When CoNiSi₄(1 1 1) surface in I4₁/amd (NSP calculation) is calculated with r²SCAN, the surface energy is 1.70 J/m².
We ran r²SCAN on ZnGaAlSiN₄(1 1 2) surface in I4̄ (remark: may be polar) and found that its surface energy is 3.10 J/m².
When Tb₆IrSe₅(1 1 1̄) surface in C2/m is calculated with r²SCAN, the surface energy is 0.79 J/m².
When Na₆CaLaTe₂(1 1 2) surface in P4/nmm is calculated with r²SCAN, the surface energy is 0.32 J/m².
When TlGeTe₂(1 1 0) surface in P4̄2₁m is calculated with r2SCAN+rVV10, the surface energy is 0.24 J/m².
When TlBaLaSc₂Se₂S₄(1 0 1̄) surface in P1̄ is calculated with r²SCAN, the surface energy is 0.36 J/m².
We ran r2SCAN+rVV10 on the (211) surface of LiMg6AlO8 in Fm-3m and found that its surface energy is 2.94 J/m².
We ran PBEsol on HfCuSi₂(1 1 2) surface in P4/nmm and found that its surface energy is 1.95 J/m².
When KZnInAs₂(1 0 0) surface in Pnma is calculated with r2SCAN+rVV10, the surface energy is 0.56 J/m².
We ran r2SCAN+rVV10 on AsPO₄(21̄1̄3) surface in R3 (remark: perhaps lowered by a distortion) and found that its surface energy is 0.63 J/m².
We ran r²SCAN on Sc₂BeBSe(202̄3) surface in P6̄m2 and found that its surface energy is 1.47 J/m².
When Al₂GeTe(1 0 2) surface in I4̄2d is calculated with r²SCAN, the surface energy is 0.72 J/m².
When PtZn₄(0 2 1) surface in Cm is calculated with r²SCAN, the surface energy is 1.19 J/m².
We ran r²SCAN on Cu₇S₃Cl₄(101̄1) surface in R3 and found that its surface energy is 0.29 J/m².
When the (10-17) surface of Pb4Zr3GeO12 in R3m is calculated with r²SCAN, the surface energy is 0.92 J/m².
When Ti₂WRe₅(101̄0) surface in R3̄m is calculated with r²SCAN, the surface energy is 3.49 J/m².
We ran PBEsol on Na₃C₆S(0 0 1) surface in Immm and found that its surface energy is 0.26 J/m².
When Cr₂AlGe₃(1 0 0) surface in C2 is calculated with r²SCAN, the surface energy is 0.91 J/m².
We ran r²SCAN on CaPt₂Al₂(1 0 5) surface in I4/mmm and found that its surface energy is 1.29 J/m².
When MgTiN₂(1 1 0) surface in I4̄2d is calculated with r2SCAN+rVV10, the surface energy is 2.11 J/m².
We ran r2SCAN+rVV10 on TlGe₂Te₃(112̄0) surface in P3̄1m and found that its surface energy is 0.34 J/m².
When Ti₂VW(1 0 0) surface in F4̄3m is calculated with r²SCAN, the surface energy is 2.25 J/m².
When Ru₂ZrGe(1 1 0) surface in Fm3̄m is calculated with r2SCAN+rVV10, the surface energy is 2.41 J/m².
When the (011) surface of YNi2ScO7 in Imma (no spin) is calculated with r2SCAN+U (remark: may be polar), the surface energy is 1.50 J/m².
When HfGeBr₄Cl₂(1 1 0) surface in Cm is calculated with r²SCAN, the surface energy is 0.02 J/m².
We ran r2SCAN+rVV10 on Li₃MgBiSe(112̄0) surface in R3m and found that its surface energy is 0.51 J/m².
We ran r²SCAN on TbInF₄(0001) surface in P3m1 and found that its surface energy is 0.00 J/m².
When the (201) surface of BeAl4Te7 in C2 is calculated with r²SCAN, the surface energy is 0.38 J/m².
We ran r²SCAN on Li₆BeO₄(2 0 1) surface in P4₂/nmc and found that its surface energy is 0.68 J/m².
We ran r²SCAN on the (1 0 1) surface plane of Na₄Li(CN₂)₂(N₃) in I4/mmm (remark: may be polar) and found that its surface energy is 0.73 J/m².
We ran r2SCAN+rVV10 on the (22-1) surface of Na3SnCl7 in Cm (remark: perhaps lowered by a distortion) and found that its surface energy is 0.19 J/m².
When BaSn₇S₈(1 1 1̄) surface in Cm is calculated with r2SCAN+rVV10, the surface energy is 0.47 J/m².